Computed values

We ran r2SCAN+rVV10 on CaAu2Si2 (space group I4/mmm) and found that its shear modulus is 43 GPa and its Young's modulus of elasticity is 113 GPa.

When Ag3NiCoMnO6 (space group C2) (temperature: 300) is calculated with Boltzmann equation in r2SCAN+U, the mean relative phonon linewidth at room temperature (BTE, r2SCAN+U) is 0.70 % and the proportion of κ<sub>lat</sub> due to intermode phonon tunnelling at room temperature (Boltzmann transport, r²SCAN+U) is 1.37 %.

We ran derived from AMSET without the carriers' screening of phonons (r2SCAN's bands fitted to HSE06's, with spin-orbit coupling), and from the phonons' Boltzmann equation (r2SCAN) on InSbTe (space group Pnma, #62) (temperature: 300) and found that its ZT_max (n-type, T = 600 K, κ<sub>ph</sub> scaled from 300 K) is 0.41.

When W<sub>2</sub>Si<sub>3</sub>O<sub>12</sub> (space group Pbcn, #60) is calculated with r²SCAN, the magnetization M is 0.00 μB per atom.

We ran Boltzmann equation in PET-MAD, on a structure that the potential relaxed and DFT didn't on Cs<sub>2</sub>SnSiTe<sub>4</sub> (space group P2<sub>1</sub>/c, #14) (temperature: 300) and found that its fractional contribution of the wave-like channel to κ<sub>ph</sub> at room temperature from the BTE using a machine-learning potential (MLP) is 63.51 %, its four-phonon scattering fraction for heat-carrying phonons at room temperature (BTE, MLIP) is 14.9 %, its MFP below which phonons contribute 50% of κ<sub>lat</sub> at room temperature (ML potential, BTE) is 3.0 nm, its BTE-calculated a-axis lattice thermal conductivity κ<sub>L</sub> at room temperature using a machine learning potential (MLP) is 0.16 W/(m·K), its phononic thermal conductivity κ<sub>ph</sub> parallel to the crystallographic b axis at room temperature from the BTE with a machine learning potential (MLP) is 0.16 W/(m·K) and its lattice thermal conductivity κ<sub>L</sub> in the c direction at room temperature from the phonon BTE with a machine learning interatomic potential is 0.16 W/(m·K).

We ran r²SCAN on VNiH3 (space group Cmcm) and found that its current spin polarisation (positive for majority spin) is 0.00 %, its minimum plasma frequency over all directions is 1.59 eV, its largest principal plasma frequency is 1.91 eV, its resistivity–mean free path product is 25.9 10⁻¹⁶ Ω m², its ρ<sub>0λ</sub> along the optimal transport axis is 24.2 10⁻¹⁶ Ω m² and its ρλ along the worst axis is 27.4 10⁻¹⁶ Ω m².

We ran r²SCAN on the (103) surface of YB<sub>2</sub>C<sub>2</sub> (space group I4/mcm, #140) and found that its work function φ is 3.02 eV.

When scandium orthoaluminate (ScAlO<sub>3</sub>) (space group P6<sub>3</sub>cm, #185) (temperature: 300) is calculated with r²SCAN, the maximum directional lattice thermal conductivity at room temperature from the Boltzmann transport equation with r2SCAN is 17.99 W/(m·K), the κ<sub>L</sub> (avg., isotopically pure, 300 K, r2SCAN-BTE) is 17.66 W/(m·K), the four-phonon contribution to the total scattering rate of heat-carrying phonons at room temperature (BTE, r2SCAN) is 4.0 %, the thermal-conductivity-weighted median phonon mean free path at room temperature from r2SCAN BTE calculations is 64.5 nm, the κ<sub>L</sub> along a at room temperature (BTE, r2SCAN) is 17.17 W/(m·K) and the lattice thermal conductivity along the b axis at room temperature (BTE, r2SCAN) is 17.17 W/(m·K).

We ran r2SCAN+rVV10 on TlBi<sub>2</sub> (space group P6/mmm, #191) and found that its magnetization M is 0.00 μB per atom.

We ran r²SCAN on MgSi<sub>16</sub>O<sub>32</sub> (space group P2/m, #10) and found that its B<sub>0</sub> is 20 GPa.

We ran HSE on Ta<sub>2</sub>Fe<sub>4</sub>ZnSn (space group P4/mmm, #123) and found that its calculated energy band gap is 0.00 eV.

When Ba<sub>3</sub>SrSc<sub>2</sub>Ta<sub>2</sub>O<sub>12</sub> (space group Pn-3m, #224) is calculated with HSEsol, the mass per unit volume is 7.08 g cm⁻³ and the energy relative to the most stable decomposition products is 8 meV atom⁻¹.

When KBi(IO<sub>3</sub>)<sub>3</sub>(OH) (space group P-1, #2) is calculated with r2SCANh (remark: without LO-TO splitting), the top zone-centre optical mode is 3816 cm^-1.

We ran r²SCAN on Hf<sub>3</sub>MoAl<sub>2</sub> (space group P-3m1, #164) and found that its magnetization M is 0.00 μB per atom.

We ran r²SCAN on BaLaTi<sub>2</sub>O<sub>5</sub>N (space group P1, #1) and found that its mass per unit volume is 6.14 g cm⁻³, its energy relative to the most stable decomposition products is 6 meV atom⁻¹ and its cohesive energy per atom is 6.62 eV per atom.

We ran Meep, on r2SCAN+U with the gap of HSE06 on Y<sub>6</sub>Cu<sub>11</sub>O<sub>24</sub> (space group P-1, #2) and found that its wire-grid extinction ratio (ER) at λ = 248 nm is 18.0 dB and its pass-axis transmittance of the wire grid at 248 nm is 44 %.

When germanium(IV) nitride (Ge<sub>3</sub>N<sub>4</sub>) (space group Pmn2<sub>1</sub>, #31) is calculated with r²SCAN, the mean atomic volume is 12.3 A^3/atom.

We ran r2SCAN+rVV10 on Ba4Pt3Si16P4 (space group P-43n) and found that its mass per unit volume is 5.23 g cm⁻³, its energy relative to the most stable decomposition products is 82 meV atom⁻¹ and its cohesive energy per atom is 4.89 eV per atom.

We ran r2SCAN+rVV10 on In<sub>2</sub>Sb<sub>2</sub>Te<sub>5</sub> (space group P-3m1, #164) and found that its mass per unit volume is 5.95 g cm⁻³, its energy relative to the most stable decomposition products is 16 meV atom⁻¹ and its cohesive energy per atom is 2.84 eV per atom.

When CuAu<sub>3</sub>Ga<sub>2</sub>Al<sub>2</sub>Te<sub>8</sub> (space group P2, #3) is calculated with r2SCAN+rVV10, the maximum directional lattice thermal conductivity at room temperature from the Boltzmann transport equation with r2SCAN is 0.92 W/(m·K).

We ran Boltzmann equation in r2SCAN on Cs<sub>2</sub>TlCuVTe<sub>4</sub> (space group Pna2<sub>1</sub>, #33) and found that its relative coherence contribution to the lattice thermal conductivity at room temperature (BTE, r2SCAN) is 35.04 % and its mean ratio of phonon line width to phonon frequency at room temperature (DFT-BTE, r2SCAN) is 4.90 %.

When the (112) surface of Ag<sub>2</sub>BeSiS<sub>4</sub> (space group I-42m, #121) is calculated with r²SCAN, the surface formation energy is 0.43 J/m2.

We ran Boltzmann equation in the hybrid HSE06 on LiSr<sub>4</sub>CeCd<sub>4</sub>P<sub>7</sub> (space group R3m, #160) (temperature: 300) and found that its orientation-averaged phonon thermal conductivity at room temperature calculated with the HSE06 hybrid functional is 2.95 W/(m·K), its HSE06-BTE phonon thermal conductivity at room temperature, minimised over all directions is 1.90 W/(m·K), its κ<sub>L</sub> anisotropy (max/min) at room temperature from the HSE06 phonon BTE is 1.83, its average phonon broadening relative to mode frequency at room temperature from the BTE with the HSE06 hybrid functional is 1.91 % and its coherence (tunnelling) conductivity normalised to total κ<sub>L</sub> at room temperature (HSE06 + BTE) is 5.52 %.

We ran r²SCAN on Hf2S (space group P63/mmc) and found that its formation energy is -1.19 eV per atom.